Calculated properties

When LaOsSi [P4/nmm, No. 129] is calculated with r2SCAN meta-GGA, the V/N is 22 A^3/atom.

We ran HSEsol on CaCd$_2$AsP [P3m1, No. 156] and found that its enthalpy of formation is -0.7 eV/atom.

We ran r2SCANh on NaSr$_3$TaO$_6$ [R$\bar{3}$c, No. 167] and found that its V/N is 14 A^3/atom.

We ran r2SCAN meta-GGA on Hf$_4$Fe$_2$In$_3$Sn$_2$ [P2/m, No. 10] and found that its density is 10.55 g/cm3, its energy relative to competing phases is 54 meV atom⁻¹, its cohesive energy is 4.65 eV/atom and its N(E$_F$) is 0.33 per eV per atom.

We ran GGA-PBE on UMn$_2$P$_2$ [I4/mmm, No. 139] and found that its bulk modulus B is 181 GPa, its G is 106 GPa and its E is 267 GPa.

When Al$_3$O$_4$F [Cc, No. 9] is calculated with r2SCAN+rVV10, the density is 3.83 g/cm3, the energy relative to competing phases is 75 meV atom⁻¹ and the cohesive energy is 6.32 eV/atom.

When lambda-WFe$_2$ is calculated with r2SCAN meta-GGA, the bulk modulus K is 229 GPa.

When ordered Sr$_{0.5}$Ca$_{0.5}$SiN$_2$ [Pc, No. 7] is calculated with HSE06 hybrid DFT, the calculated bandgap is 4.4 eV.